{"compound": "SnPbHgO2Cl2", "space_group": "Cm", "method": "DFT-HSE06", "remark": "doubtful: it includes the strain energy of another functional's geometry", "energy of mixing from Pb2HgO2Cl2 and Sn2HgO2Cl2 in the C2/m structure [meV/atom]": -2.838}